First-principles data

DFT (PBEsol) predicts that IrPdCuGa (space group F-43m) ((001) biaxial strain, ε = -1%) has a near-Fermi-level density of states (DOS, window half-width ≈ 0.2 eV) of 0.348 states/eV per atom, an average Fermi velocity of 5.694 10⁵ m/s, an E_strained − E_unstrained of 1.298 meV per atom and a mean in-plane stress σ∥ (positive = tensile) of -1.591 GPa. DFT (PBEsol) gives Ca3S2Te (space group P-3m1) a compression modulus of 53 GPa. DFT (PBEsol) gives Ba₄O₃F₂ (space group C2/m) a compression modulus of 53 GPa. DFT (PBEsol) gives Ba₄SiGeS₄Se₄ (space group Pm) a directional harmonic mean hole mass ⟨1/mh*⟩⁻¹ of 0.639 m_e, a Voigt–Reuss–Hill shear modulus of 17.25 GPa, a Young's modulus (Voigt–Reuss–Hill average) of 43.96 GPa, a highest Γ-point phonon frequency of the simulation cell of 511.9 1/cm, a Ba₂SiS₂Se₂–Ba₂GeS₂Se₂ mixing energy (P21/m endmembers as reference) of 0.566 meV per atom and a Poisson's ratio (Voigt–Reuss–Hill average) of 0.274.